gaseous RuO2H (name: hydridodioxoruthenium) was studied in binary-encounter-Bethe (BEB) theory on G0W0 levels//ωB97X-D3(BJ) (remark: not checked against measurements), where its electron-impact ionization rate coefficient (Maxwellian electrons, kT = 2 eV) equals 1.3e-16 m³/s, its electron-impact ionization rate coefficient (Maxwellian electrons, kT = 3 eV) equals 1.3e-15 m³/s, its electron-impact ionization rate coefficient (Maxwellian electrons, kT = 5 eV) equals 9.2e-15 m³/s and its electron-impact ionization rate coefficient (Maxwellian electrons, kT = 10 eV) equals 5.2e-14 m³/s.

Within hybrid DFT (HSE06), the P–Mg complex (P(Si)–Mg(Si)) in quartz (SiO2) in P3_221, #154 (overall spin moment 0 μB when the defect charge is +1, 1 μB when it is 0, metastable arrangement when it is 0) (remark: it has rearranged away from the named sites; a lower electronic state was found; such energies were too low in their lab check) is found to have a vertical emission energy if radiative (electron capture at charge +1) of 1.06 eV and a vertical photoionization energy (hole release from charge +1) of 6.76 eV.

Within DD-PBE0 on HSE06 geometries, the Li–Ba complex (Li(i)–Ba(Hf)) in baddeleyite-type HfO2 (q = 0, S = 1/2, approximately C1 symmetry) (remark: this charge is never the stable one) is found to have a net spin on all the Ba atoms of 0.01 electrons, a net spin on all the Hf atoms of -0.03 electrons, a net spin on all the Li atoms of 0.00 electrons and a net spin on all the O atoms of 1.02 electrons.

Within HSE06 on r2SCAN geometries, an In atom (with a share of the trapped electrons; neighbours O at 2.08, 2.19 and 2.26 Å; nearest metal Zn at 2.62 Å; 3.16 Å from the defect) at interstitial H (charge -1; as a hydroxyl; nearest metals Zn at 2.4 Å, Zn at 2.5 Å, Zn at 2.5 Å, Zn at 2.5 Å and In at 3.1 Å) in non-crystalline In-Zn oxide of metal composition In:Zn = 1:2 (remark: such values missed their lab check, which had only other elements; a learned potential made the glass; it may ionize in a larger cell; metals trap two of the electrons, and in HSE06 such forms are almost never as stable as charge +1; includes a lasting rearrangement of the glass) is found to have a quadrupole coupling C_Q of ¹¹⁵In of -464 MHz and a field-gradient asymmetry η of 0.44.

Within LAK on r2SCAN geometries, a Zn atom (bonded to 4 O; 2.64 Å from the defect) at an O vacancy (charge 0; the missing O was bonded to 2 In and 1 Zn; nearest metals In at 2.0 Å, In at 2.1 Å, Zn at 2.6 Å, Zn at 2.8 Å and Zn at 3.4 Å) in non-crystalline In-Zn oxide of metal composition In:Zn = 1:3 (remark: such values missed their lab check; a learned potential made the glass; it may ionize in a larger cell) is found to have a quadrupole coupling C_Q of ⁶⁷Zn of 32.8 MHz.

Within DFT (PBEsol), a single W adatom on Al(111) with 0.25 ML Mn substituted into the top layer (remark: not checked against measurements; the adatom is metastable, as it's lower once it enters or rearranges the surface; a lower route may have been missed; the adatom is partly embedded, or the surface buckles under it; the added element's arrangement is assumed) is found to have a hopping diffusion barrier in the easiest direction of 3.364 eV.

Within CCSD(T)//ωB97X-D3(BJ), the gas-phase dissociative electron attachment e⁻ + TiCl3(NCO) → TiCl3⁻ + NCO (remark: not checked against measurements; some of this molecule's thresholds have a large triples correction) is found to have a thermochemical threshold energy at 0 K of 2.24 eV.

Within r2SCAN+rVV10//rev-vdW-DF2, HfBr(ads) on HfN(100) with Hf/N termination (remark: the same calculation in rev-vdW-DF2 missed its lab check) is found to have a formation energy (against Hf(s), HBr(g) and H2(g)) of -1.16 eV.

The reaction Ca-O + H2 → Ca-H + H-O of one molecule with one Ca-O bond in a-CaMgSi2O6 (one representative bond (d = 2.47 Å), attacked Ca with 5 O neighbours, leaving O with 1 Si, 2 Mg and 1 Ca neighbours at 92°, 97°, 117° to the bond) was studied in r2SCAN on r2SCAN+rVV10 geometries (remark: not checked against measurements; a learned potential made the glass; the search is unsure in glasses with a metal; includes a lasting rearrangement of the glass), where its energy of the molecule beside the bond before it reacts (relative to the free gas and the empty glass) equals 0.11 eV.

The Si–B complex (Si(Hf)–B(Si)) in zircon-type HfSiO4 (charge 0, spin 1/2, about C1 symmetry, nucleus: O with 2 Si at 1.67 to 1.86 Å and 1 Hf at 2.24 Å, 2.48 Å from the atom with the most spin) was studied in DD-PBE0 on HSE06 geometries (remark: a lower, rearranged state exists), where its isotropic ¹⁷O hyperfine coupling a equals -12.8 MHz, its axial ¹⁷O hyperfine coupling b (A∥ = a + 2b) equals -6.64 MHz, its quadrupole coupling eQVzz/h of ¹⁷O equals 4.47 MHz and its net spin on the atom (in its Voronoi cell) equals 0.035 electrons.

Within rev-vdW-DF2//r2SCAN+rVV10, the reaction 2 N (adatoms) → N2(g) (desorption of a group V dimer) at two adatoms in neighbouring hollows (bare N and bare N) on clean GaN(0001) with N adatoms, strained by −3.0% in its plane (not counting the cost of moving one adatom there from the 2×2 pattern, 0.99 nm² cell) (remark: not checked against measurements) is found to have a reaction energy (to the separated products) of 0.06 eV.

Within r2SCAN+rVV10, the reaction SiCl3CH3(g) → SiCl2CH3* + Cl* (dissociative adsorption; SiCl2CH3 goes to the C atom and Cl to the Si atom) at two bonded surface atoms (bare Si and bare C) on otherwise H-covered 4H-SiC(11-20) (1.07 nm² cell) (remark: charges from the smooth valence density) is found to have a total Bader charge of the atoms that came from the gas (at the transition state) of -0.18 e and a total Bader charge of the atoms that came from the gas (with the products adsorbed) of -0.16 e.

The band of the rock of NH2 bonded to Hf and Si (mixed with the twist of NH2 bonded to Hf and Si; one mode per cell) at the reacting site before the step N-H* + N-HfCl3* → (N)2HfCl2* + HCl (earlier: HfCl4 binds at N-H and loses Cl as HCl) on β-Si3N4(0001) with NH2 and NH coverages of 6.0 and 6.0 nm⁻² (supercell cross-section 1.5 nm²) was studied in r2SCAN+rVV10, where its share of the named motion in the band equals 41 %.

Cleavage through a sheet of Cr on Rh sites in the (111) plane of Rh in Fm-3m (4.0 Cr per nm² or 1 per 4 primitive cells of the plane, neutral cell, cut between atomic planes 2.19 Å apart) was studied in DFT (r2SCAN) (remark: r2SCAN probably overstates the clean faces' magnetism), where its rigid separation energy (at a rigid opening of 0.25 Å) equals 0.434 J/m², its rigid separation energy (at a rigid opening of 0.45 Å) equals 1.079 J/m², its rigid separation energy (at a rigid opening of 0.65 Å) equals 1.751 J/m², its rigid separation energy (at a rigid opening of 0.9 Å) equals 2.498 J/m², its rigid separation energy (at a rigid opening of 1.4 Å) equals 3.547 J/m² and its rigid separation energy (at a rigid opening of 2.2 Å) equals 4.302 J/m².

The band of the symmetric Mo-F stretch of F bonded to Mo (mixed with the Al-O stretch of OH bonded to two Al; bend of OH bonded to two Al; one mode per cell) at the reacting site before the step O-H* + O-MoF5* → (O)2MoF4* + HF (earlier: MoF6 binds at O-H and loses F as HF) on hydroxylated α-Al2O3(0001) surface with 15.3 bridging OH groups per nm² (supercell cross-section 1.4 nm²) was studied in rev-vdW-DF2 (remark: such values missed their lab check in r2SCAN+rVV10; less sure, as it couples to atoms that were held), where its harmonic wavenumber equals 668 cm-1.

BaZrO3 perovskite (2 N_O + 1 O vacancy per 8 f.u.) (lowest-energy ordering sampled, stress-free Pm structure) was studied in r2SCAN+rVV10 (remark: not checked against measurements), where its effective coordination number of Zr equals 5.7, its largest displacement of Zr from its ideal site equals 0.15 Å, its largest displacement of O from its ideal site equals 0.32 Å and its largest displacement of N from its ideal site equals 0.24 Å.